Calculated properties

| Compound | Space group | System | lab value | Theory | Remark | Result |
|---|---|---|---|---|---|---|
| CaRu2SiP | I4mm | - | - | DFT (r2SCAN) | - | density 6.123 g/cm³; mean distance to the nearest neighbour 2.497 Å; lattice constant a 4.111 Å; lattice constant c 9.669 Å; mean distance from the Ca site to its 22 nearest neighbours 3.380 Å |
| CsLuRuH6 | F-43m | - | - | DFT (r2SCAN) | - | density 6.132 g/cm³; mean distance to the nearest neighbour 1.941 Å; lattice constant a 7.660 Å; mean distance from the Cs site to its 12 nearest neighbours 2.715 Å |
| Ta2Hf2GeSi | P4mm | - | - | DFT (r2SCAN) | - | density 12.87 g/cm³; mean distance to the nearest neighbour 2.635 Å; lattice constant a 3.783 Å; lattice constant c 7.386 Å; mean distance from the Hf site to its 8 nearest neighbours 2.733 Å |
| RbAgC2 | P4/mmm | - | - | DFT (r2SCAN) | - | density 3.371 g/cm³; mean distance to the nearest neighbour 1.937 Å; lattice constant a 4.497 Å; lattice constant c 5.294 Å; mean distance from the Rb site to its 8 nearest neighbours 3.240 Å |
| BaAlNiGe2 | F222 | - | - | DFT (PBEsol) | - | density 6.188 g/cm³; mean distance to the nearest neighbour 2.664 Å; mean distance from Al to its 4 nearest neighbours 2.503 Å; mean distance from Ni to its 4 nearest neighbours 2.503 Å |
| InCu2Bi | Pmmn | - | - | DFT (PBEsol) | - | density 9.637 g/cm³; mean distance to the nearest neighbour 2.594 Å; lattice constant a 4.245 Å; lattice constant b 5.025 Å; lattice constant c 7.285 Å; mean distance from the Cu site to its 8 nearest neighbours 2.686 Å |
| RuMo3CN | Imm2 | - | - | DFT (r2SCAN) | - | density 9.511 g/cm³; mean distance to the nearest neighbour 2.085 Å; lattice constant a 4.193 Å; lattice constant b 4.206 Å; lattice constant c 8.216 Å; mean distance from the Ru site to its 3 nearest neighbours 2.100 Å |
| Ba3La | Cmmm | - | - | DFT (r2SCAN) | - | density 4.126 g/cm³; mean distance to the nearest neighbour 4.016 Å; lattice constant a 4.768 Å; lattice constant b 6.800 Å; lattice constant c 13.68 Å; mean distance from the La site to its 8 nearest neighbours 4.061 Å |
| IrPt3 | P4/mmm | - | - | DFT (PBEsol) | - | density 21.82 g/cm³; mean distance to the nearest neighbour 2.725 Å; lattice constant a 2.759 Å; lattice constant c 7.772 Å; mean distance from the Ir site to its 12 nearest neighbours 2.729 Å |
| SrCaLi | P4/nmm | - | - | DFT (r2SCAN) | - | density 1.794 g/cm³; mean distance to the nearest neighbour 3.559 Å; lattice constant a 5.153 Å; lattice constant c 9.386 Å; mean distance from the Li site to its 9 nearest neighbours 3.638 Å |
| AgBr | P42/mnm | - | AgBr (face centered cubic, Fm-3m): density 6.47 g/cm³ | DFT (PBEsol) | - | density 5.135 g/cm³; mean distance to the nearest neighbour 2.625 Å; lattice constant a 7.421 Å; lattice constant c 4.411 Å; mean distance from the Ag site to its 4 nearest neighbours 2.665 Å |
| TiAg | P-3m1 | 4 + 4 superlattice | - | DFT (PBEsol) | - | density 7.734 g/cm³; mean distance to the nearest neighbour 2.822 Å; lattice constant a 2.886 Å; lattice constant c 18.54 Å; mean distance from Ti to its 12 nearest neighbours 2.857 Å; mean distance from Ag to its 12 nearest neighbours 2.883 Å |
| CsCl-type MnPd | - | under biaxial strain of -2% in the (110) plane | - | DFT (r2SCAN) | not the ground state | density 9.063 g/cm³; mean distance to the nearest neighbour 2.640 Å; shortest distance from Pd to its first shell of neighbours 2.640 Å; longest distance from Pd to its first shell of neighbours 2.717 Å; strain normal to the (110) plane 2.275 % |
| CdHg2Zn3S6 | P3m1 | - | - | DFT (r2SCAN) | - | density 5.538 g/cm³; mean distance to the nearest neighbour 2.408 Å; lattice constant a 3.967 Å; lattice constant c 19.84 Å; mean distance from the S site to its 4 nearest neighbours 2.451 Å |
| Mg6Se4TeS | Cm | - | - | DFT (r2SCAN) | - | density 3.211 g/cm³; mean distance to the nearest neighbour 2.551 Å; lattice constant a 21.95 Å; lattice constant b 4.233 Å; lattice constant c 7.332 Å; β of the conventional cell 109.4 ° |
| half-Heusler LiZnAs | - | uniaxial [110] strain of +2% | unstrained LiZnAs (zincblende, F-43m): density 4.58 g/cm³ | DFT (r2SCAN) | - | density 4.689 g/cm³; mean distance to the nearest neighbour 2.552 Å; shortest distance from Li to its first shell of neighbours 2.555 Å; longest distance from Li to its first shell of neighbours 2.581 Å; mean transverse strain -0.363 % |